Simulation summary

IrCl6F2 [P21/c]
functional: r2SCAN+rVV10
EFG tensor eigenvalue Vzz for F: 17.3 ×10²¹ V/m²
fluorine electric field gradient (EFG) asymmetry parameter: 0.58

Tl3Sc2CrSe6 [C2/m]
functional: r2SCAN+rVV10
EFG tensor eigenvalue Vzz for Sc: 0.40 ×10²¹ V/m²
scandium electric field gradient (EFG) asymmetry parameter: 0.90
abs(CQ) for Sc: 2.12 MHz
frequency of the uppermost Sc NQR line: 0.415 MHz
EFG tensor eigenvalue Vzz for Cr: 0.89 ×10²¹ V/m²
chromium electric field gradient (EFG) asymmetry parameter: 0.85

Rb2LiLuBr6 [Fm-3m]
functional: r2SCAN+rVV10
EFG tensor eigenvalue Vzz for Rb: 0.00 ×10²¹ V/m²
EFG tensor eigenvalue Vzz for Li: 0.00 ×10²¹ V/m²
EFG tensor eigenvalue Vzz for Lu: 0.00 ×10²¹ V/m²
EFG tensor eigenvalue Vzz for Br: 10.6 ×10²¹ V/m²
bromine electric field gradient (EFG) asymmetry parameter: 0.00
abs(CQ) for Br: 79.4 MHz

Cs6Dy21S34Cl [C2/m]
functional: r2SCAN+rVV10
EFG tensor eigenvalue Vzz for Cl: 0.04 ×10²¹ V/m²
chlorine electric field gradient (EFG) asymmetry parameter: 0.38
abs(CQ) for Cl: 0.079 MHz
frequency of the uppermost Cl NQR line: 0.040 MHz

Ba5AuBi2O [P4/mmm]
functional: r2SCAN+rVV10
EFG tensor eigenvalue Vzz for Bi: -3.89 ×10²¹ V/m²
bismuth electric field gradient (EFG) asymmetry parameter: 0.00
abs(CQ) for Bi: 39.7 MHz
frequency of the uppermost Bi NQR line: 6.61 MHz
EFG tensor eigenvalue Vzz for O: 5.66 ×10²¹ V/m²
oxygen electric field gradient (EFG) asymmetry parameter: 0.00

Sr2NiCuAl4 [Amm2]
functional: r2SCAN meta-GGA
EFG tensor eigenvalue Vzz for Ni: -2.14 ×10²¹ V/m²
nickel electric field gradient (EFG) asymmetry parameter: 0.58
abs(CQ) for Ni: 8.38 MHz
frequency of the uppermost Ni NQR line: 4.42 MHz
EFG tensor eigenvalue Vzz for Cu: 1.94 ×10²¹ V/m²
copper electric field gradient (EFG) asymmetry parameter: 0.82

C16H11NO2 [P-1]
functional: r2SCAN+rVV10
EFG tensor eigenvalue Vzz for N: -7.96 ×10²¹ V/m²
nitrogen electric field gradient (EFG) asymmetry parameter: 0.22
abs(CQ) for N: 3.93 MHz
frequency of the uppermost N NQR line: 3.16 MHz

SrNi2GeAs [I4mm]
functional: r2SCAN meta-GGA
EFG tensor eigenvalue Vzz for Sr: -1.71 ×10²¹ V/m²
strontium electric field gradient (EFG) asymmetry parameter: 0.00
abs(CQ) for Sr: 12.6 MHz
frequency of the uppermost Sr NQR line: 2.10 MHz
EFG tensor eigenvalue Vzz for Ni: -1.17 ×10²¹ V/m²
nickel electric field gradient (EFG) asymmetry parameter: 0.64

Sc2MnGe2 [P4/mbm]
functional: r2SCAN meta-GGA
EFG tensor eigenvalue Vzz for Sc: 0.73 ×10²¹ V/m²
scandium electric field gradient (EFG) asymmetry parameter: 0.62
abs(CQ) for Sc: 3.89 MHz
frequency of the uppermost Sc NQR line: 0.800 MHz
EFG tensor eigenvalue Vzz for Mn: 3.53 ×10²¹ V/m²
manganese electric field gradient (EFG) asymmetry parameter: 0.00

Ba2Rh3Ge [R-3m]
functional: r2SCAN meta-GGA
EFG tensor eigenvalue Vzz for Ge: -5.79 ×10²¹ V/m²
germanium electric field gradient (EFG) asymmetry parameter: 0.00
abs(CQ) for Ge: 27.5 MHz
frequency of the uppermost Ge NQR line: 4.58 MHz

Ba6Sr2RhPt [Fm-3m]
functional: r2SCAN meta-GGA
EFG tensor eigenvalue Vzz for Ba: -8.63 ×10²¹ V/m²
barium electric field gradient (EFG) asymmetry parameter: 0.00
abs(CQ) for Ba: 49.2 MHz
frequency of the uppermost Ba NQR line: 24.6 MHz
EFG tensor eigenvalue Vzz for Sr: 0.00 ×10²¹ V/m²
EFG tensor eigenvalue Vzz for Rh: 0.00 ×10²¹ V/m²

Ba3Ge2P4 [C2/c]
functional: r2SCAN+rVV10
EFG tensor eigenvalue Vzz for Ge: -4.82 ×10²¹ V/m²
germanium electric field gradient (EFG) asymmetry parameter: 0.89
abs(CQ) for Ge: 22.8 MHz
frequency of the uppermost Ge NQR line: 3.55 MHz

Ba4LaBi3O12 [Im-3m]
functional: r2SCAN meta-GGA
EFG tensor eigenvalue Vzz for Ba: 2.28 ×10²¹ V/m²
barium electric field gradient (EFG) asymmetry parameter: 0.00
abs(CQ) for Ba: 13.0 MHz
frequency of the uppermost Ba NQR line: 6.51 MHz
EFG tensor eigenvalue Vzz for La: 0.00 ×10²¹ V/m²
EFG tensor eigenvalue Vzz for Bi: -30.6 ×10²¹ V/m²

Cs4PbU3O12 [Im-3m]
functional: r2SCAN meta-GGA
EFG tensor eigenvalue Vzz for Cs: 7.27 ×10²¹ V/m²
cesium electric field gradient (EFG) asymmetry parameter: 0.00
abs(CQ) for Cs: 0.603 MHz
frequency of the uppermost Cs NQR line: 0.129 MHz
EFG tensor eigenvalue Vzz for Pb: 0.00 ×10²¹ V/m²
EFG tensor eigenvalue Vzz for U: 32.4 ×10²¹ V/m²

Sc4Mg5Pd2 [P2/m]
functional: r2SCAN meta-GGA
EFG tensor eigenvalue Vzz for Pd: 9.35 ×10²¹ V/m²
palladium electric field gradient (EFG) asymmetry parameter: 0.31
abs(CQ) for Pd: 149 MHz
frequency of the uppermost Pd NQR line: 44.0 MHz

BaAg2BiAs [P4/nmm]
functional: r2SCAN+rVV10
EFG tensor eigenvalue Vzz for Ba: 3.80 ×10²¹ V/m²
barium electric field gradient (EFG) asymmetry parameter: 0.00
abs(CQ) for Ba: 21.7 MHz
frequency of the uppermost Ba NQR line: 10.8 MHz
EFG tensor eigenvalue Vzz for Bi: -56.9 ×10²¹ V/m²
bismuth electric field gradient (EFG) asymmetry parameter: 0.00